First-principles data

GaZnPS in #31, Cu(Zn)
functional: the study of a defect (r²SCAN, against HSE06's band edges, with one trapped carrier's self-interaction removed)
energy of formation of the defect with the Fermi energy at the gap centre, in the growth limit that favours it: -0.13 eV

InI in Cmcm, interstitial H
functional: the study of a defect (r²SCAN, against HSE06's band edges, with one trapped carrier's self-interaction removed)
energy of formation of the defect with the Fermi energy at the gap centre, in the growth limit that favours it: 1.64 eV

TaMgLaPbO6 in #146, N(O)
functional: the study of a defect (r²SCAN, against HSE06's band edges, with one trapped carrier's self-interaction removed)
energy of formation of the defect with the Fermi energy at the gap centre, in the growth limit that favours it: 2.41 eV

Be2Y2O5 in #2, H(i)
functional: the study of a defect (r²SCAN, against HSE06's band edges)
energy of formation of the defect with the Fermi energy at the gap centre, in the growth limit that favours it: 0.41 eV

La4O4TeF2 in #139, H(i)
functional: the study of a defect (r²SCAN, against HSE06's band edges)
energy of formation of the defect with the Fermi energy at the gap centre, in the growth limit that favours it: 1.35 eV

NbAlO3 in #8, H(i)
functional: the study of a defect (r²SCAN, against HSE06's band edges)
energy of formation of the defect with the Fermi energy at the gap centre, in the growth limit that favours it: 2.06 eV

MgAl2O4 (magnesium aluminate) in #160, N(O)
functional: the study of a defect (r²SCAN, against HSE06's band edges)
energy of formation of the defect with the Fermi energy at the gap centre, in the growth limit that favours it: 2.70 eV

YCu2ScTe2Se2 in P21/m, interstitial H
functional: the study of a defect (r²SCAN, against HSE06's band edges)
energy of formation of the defect with the Fermi energy at the gap centre, in the growth limit that favours it: 1.58 eV

Te4S5 in C2, interstitial H
functional: the study of a defect (r²SCAN+rVV10, against HSE06's band edges)
energy of formation of the defect with the Fermi energy at the gap centre, in the growth limit that favours it: 1.38 eV

defect chalcopyrite zinc aluminum telluride, H(i)
functional: the study of a defect (r²SCAN, against HSE06's band edges)
energy of formation of the defect with the Fermi energy at the gap centre, in the growth limit that favours it: 1.72 eV

InZn4AsSe4 in #160, Cu(Zn)
functional: the study of a defect (r²SCAN+rVV10, against HSE06's band edges)
energy of formation of the defect with the Fermi energy at the gap centre, in the growth limit that favours it: -0.20 eV

Cs3KAu2Br2 in P4/mmm, Ca on K's site
functional: the study of a defect (r²SCAN+rVV10, against HSE06's band edges)
energy of formation of the defect with the Fermi energy at the gap centre, in the growth limit that favours it: 0.08 eV

CaSiN2 in Pbca, C on N's site
functional: the study of a defect (r²SCAN, against HSE06's band edges)
energy of formation of the defect with the Fermi energy at the gap centre, in the growth limit that favours it: 1.15 eV

GaBe2CuTe4 in #121, H(i)
functional: the study of a defect (r²SCAN+rVV10, against HSE06's band edges)
energy of formation of the defect with the Fermi energy at the gap centre, in the growth limit that favours it: 1.78 eV

CaSnTe2 in P4/mmm, interstitial H
functional: the study of a defect (r²SCAN, against HSE06's band edges)
energy of formation of the defect with the Fermi energy at the gap centre, in the growth limit that favours it: 1.81 eV

BeZn2CdS4 in #31, P(S)
functional: the study of a defect (r²SCAN, against HSE06's band edges, with one trapped carrier's self-interaction removed)
energy of formation of the defect with the Fermi energy at the gap centre, in the growth limit that favours it: 0.90 eV